Calculated properties

In4Ga2AsP5 (#8)
functional: LDA
reciprocal of the direction-averaged inverse hole effective mass: 0.116 m_e
E_mix (ref. In2GaP3 and In2GaAs3, both Imm2): -0.105 meV atom⁻¹

CaYPS (#47), neutral Y vacancy, biaxial ε_∥ = -1.6%, (100) plane in the ordered lattice's basis, cell size 32 atoms, μ_i at pure-element values
functional: PET-OMAD-S (machine-learned potential)
E_f: 7.0 eV

InGa4Al3Sb4As4 (#6)
functional: PBEsol
enthalpy of formation: -0.2 eV per atom

Al4P2AsSb (#160), (11-20)-oriented surface, d_slab = 8.0 Å
functional: PBEsol
ionization potential (IP): 5.2 eV

GaSe (gallium selenide), neutral Se vacancy in a sheet, 36 atoms per supercell
functional: LDA
calculated largest eigenvalue gap in the neighborhood of the Fermi level: 0.773 eV
calculated gap between the highest occupied and lowest unoccupied levels: 0.773 eV

Bi4S3Se3 (#12), nanosheet, 1L
functional: PBE+D3(BJ)
enthalpy of formation: -0.4 eV per atom

c-silicon, neutral Si interstitial, 54-atom supercell, referenced to the pure elements
functional: PBEsol
remark: doubtful
E_f: 3.0 eV

In2Bi (#194)
functional: PW91
cell volume per atom: 30 A^3/atom

SnC (tin carbide) (#186), neutral Sn-on-C antisite defect (site 1 of 3), 48-atom cell, Sn-rich growth conditions
functional: PET-MAD-S 1.6+D3(BJ) (machine-learned potential)
E_f: 4.4 eV

La3YO6 (#156), (11-20)-oriented surface, d_slab = 7.7 Å
functional: r2SCANh
calculated E_g (direct): 3.951 eV

PdNiGe2 (#31), (100)-oriented surface, d_slab = 7.0 Å
functional: r²SCAN
remark: doubtful: it includes the strain energy of another functional's geometry
E_surf: 1.4 J/m²

Pr2O3 (praseodymium(III) oxide) (#164), (0001)-oriented surface, d_slab = 5.9 Å
functional: r²SCAN
largest local magnetic moment (spin contribution): 1.863 μB

BeGeAs2 (#160), (11-20)-oriented surface, d_slab = 3.8 Å
functional: PW91
remark: doubtful: it includes the strain energy of another functional's geometry
E_surf: 0.6 J/m²

SnSb2Te4 (#166), nanosheet, 2-layer
functional: LDA (VWN)
calculated E_g (direct): 0.396 eV

Al2NP (#21), substitutional S on the P site, (110) biaxial strain ε_∥ = +0.8% (ordered-cell indexing), 1 of 8 sublattice sites
functional: PBE
electronic density of states near the Fermi level (within about 0.4 eV): 0.061 states/eV per atom

zincblende aluminum nitride, (110)-oriented surface, d_slab = 4.7 Å
functional: HSE06
ionization potential (IP): 6.0 eV
measured: AlN (P63mc): ionisation energy 9.5 eV (air-exposed epitaxial film, unchanged after sputter and anneal, synchrotron ARUPS)

CdZn5O6 (#156), substitutional Cu on the Zn site (site 1 of 5), site fraction 1/15
functional: PBE
substitution energy E_sub: 2.5 eV

MgAl2, (11-20) film, about 7 Å thick ({110} on the underlying cubic axes), with Cd for the outermost Al
functional: PW91
calculated electronic band gap: 0.0 eV

CaSiTe3 (#160)
functional: LDA (VWN)
electronic density of states near the Fermi level (within about 0.2 eV): 0.715 states/eV per atom

AuNiSb2 (#164), (11-20)-oriented surface, d_slab = 8.4 Å
functional: optB88-vdW
remark: doubtful: it includes the strain energy of another functional's geometry
E_surf: 0.8 J/m²

Ga4TeSeS2, neutral Ga-on-Te antisite defect in a sheet, 32 atoms per supercell
functional: PBEsol
remark: doubtful
electron work function: 5.2 eV

anhydrite (calcium sulfate) (#63)
functional: HSE06@PBE
calculated E_g (direct): 8.633 eV

alpha-ZrSi (Pnma), (001) surface, 5.3 Å film
functional: PBEsol
electronic density of states near the Fermi level (within about 0.2 eV): 1.024 states/eV per atom

LaTiGe2 (#63)
functional: r²SCAN
remark: doubtful: it includes the strain energy of another functional's geometry
enthalpy of formation: -0.8 eV per atom